Calculated properties

Task: estimate the r2SCAN result for TaYKRbO$_5$ (space group P4/nmm).
Answer: E$_{form}$ -2.93 eV per atom

Task: estimate the r2SCAN result for Cu$_2$PaLiP$_2$ (space group P$\bar{3}$m1).
Answer: K$_0$ 81 GPa

Task: estimate the rev-vdW-DF2 result for rhombohedral caesium germanium chloride (space group R3m).
Answer: D$_{calc}$ 3.34 g/cm3 and energy above the lowest-energy combination of other phases -24 meV per atom
In experiments on CsGeCl3 (hexagonal), the density is 3.15 g/cm³ (298 K).

Q: What does r2SCAN+rVV10 give for CaMgTe2 (space group P3m1)?
A: The E$_{form}$ is -1.36 eV per atom.

Q: What does r2SCAN give for NiZrGe (space group Pnma)?
A: The net magnetization is 0.00 μB/atom.

Q: What does HSE06 give for MnCoBaOS$_2$ (space group P2$_1$/m)?
A: The calculated electronic band gap is 3.26 eV.

Q: What does r2SCAN+rVV10 give for HgAgI$_3$ (space group Cc)?
A: The D$_{calc}$ is 6.11 g/cm3, the energy above the lowest-energy combination of other phases is 9 meV per atom and the cohesion energy is 1.95 eV per atom.

Q: What does a learned potential, which relaxed it where DFT didn't give for LiH3CO4 (space group P1)?
A: The equilibrium volume predicted by a machine-learned interatomic potential is 8.32 Å³ per atom, the MLIP formation energy of the MLIP-relaxed structure is -1.504 eV per atom and the energy relative to competing phases after MLIP-only relaxation is 13 meV per atom.

Q: What does r2SCAN+U give for double perovskite ReFeCa$_2$O$_6$?
A: The D$_{calc}$ is 5.96 g/cm3 and the energy above the lowest-energy combination of other phases is -28 meV per atom.

Task: estimate the r2SCAN+rVV10 result for TlSbSe$_2$ (space group P2$_1$/m).
Answer: D$_{calc}$ 7.18 g/cm3, energy above the lowest-energy combination of other phases -23 meV per atom and cohesion energy 3.03 eV per atom

Q: What does r2SCAN+rVV10 give for copper tungsten selenide (Cu$_2$WSe$_4$) (space group I$\bar{4}$2m)?
A: The E$_{form}$ is -0.37 eV per atom.

Q: What does r2SCAN+rVV10 give for Cs2TeAt4I2 (space group I4/mmm)?
A: The volume per atom is 46.3 Å³ per atom.

Task: estimate the r2SCAN result for YAsP$_4$ (space group P2$_1$/m).
Answer: D$_{calc}$ 3.77 g/cm3, energy above the lowest-energy combination of other phases 15 meV per atom and cohesion energy 4.05 eV per atom

Task: estimate the r2SCAN result for L12 Pd$_3$Mn (space group Pm$\bar{3}$m).
Answer: E$_{form}$ -0.36 eV per atom

Q: What does PBEsol give for Tl7Fe2F11 (space group Pm)?
A: The net magnetization is 0.00 μB/atom.

Q: What does r2SCAN give for CoSeS (space group Pmn2$_1$)?
A: The E$_{form}$ is -0.38 eV per atom.

Q: What does r2SCAN give for InBF4 (space group F-43m)?
A: The E$_{form}$ is -2.70 eV per atom.

Task: estimate the HSE06 result for ordered Hf$_2$Ta$_{0.5}$Nb$_{1.5}$O$_9$ (space group P1).
Answer: calculated E$_g$ (direct) 3.87 eV

Task: estimate the PBE0 result for magnesium metaborate (MgB$_2$O$_4$) (space group Pbcn).
Answer: calculated electronic band gap 7.74 eV

Q: What does r2SCAN give for Fe5Rh7 (space group P4/mmm)?
A: The calculated electronic band gap is 0.00 eV.

Q: What does r2SCANh give for lead titanium oxide (PbTiO$_3$) (space group R$\bar{3}$)?
A: The net magnetization is 0.00 μB/atom.

Task: estimate the PBE result for PdScLi$_2$ (space group F$\bar{4}$3m).
Answer: E$_{form}$ -0.34 eV per atom

Q: What does r2SCAN give for Pb$_2$TeO$_6$ (space group P312)?
A: The volume per atom is 15.4 Å³ per atom.

Task: estimate the r2SCAN+U result for CdMnSi2O6 (space group C2).
Answer: D$_{calc}$ 4.41 g/cm3 and energy above the lowest-energy combination of other phases 15 meV per atom

Q: What does r2SCAN give for CdCsP (space group P6$_3$/mmc)?
A: The calculated electronic band gap is 0.68 eV.

Task: estimate the a learned potential, on a structure that the potential relaxed and DFT didn't result for BeCo$_4$ (space group Ibam).
Answer: MLIP-relaxed volume (no DFT relaxation) 10.14 Å³ per atom, MLFF formation energy E$_{form}$ of the MLFF-optimised structure without DFT re-optimisation 0.007 eV per atom and ML-potential decomposition energy (negative if stable, structure relaxed by the potential and not by DFT) 118 meV per atom

Q: What does r2SCAN+D4 give for IrYbH$_7$ (space group P$\bar{4}$)?
A: The E$_{form}$ is -0.35 eV per atom.

Task: estimate the r2SCAN result for disodium peroxide (Na$_2$O$_2$) (space group Fddd).
Answer: D$_{calc}$ 2.83 g/cm3 and cohesion energy 3.04 eV per atom
In experiments on Na2O2 (hexagonal, P-62m), the density is 2.6 g/cm³.

Task: estimate the r2SCAN+rVV10 result for HgSrCl$_4$ (space group I4$_1$/a).
Answer: calculated electronic band gap 3.28 eV

Task: estimate the r2SCAN result for magnesium potassium phosphate (KMgPO$_4$) (space group P2$_1$/c).
Answer: D$_{calc}$ 2.55 g/cm3, energy above the lowest-energy combination of other phases -25 meV per atom and cohesion energy 5.19 eV per atom

Task: estimate the PBE result for RuZrSi (space group P$\bar{6}$2m).
Answer: D$_{calc}$ 7.61 g/cm3, energy above the lowest-energy combination of other phases 8 meV per atom, cohesion energy 6.78 eV per atom and Fermi-level density of states 0.46 per eV per atom

Q: What does r2SCAN give for CrCo$_2$AgS$_4$ (space group C2/m)?
A: The net magnetization is 0.00 μB/atom.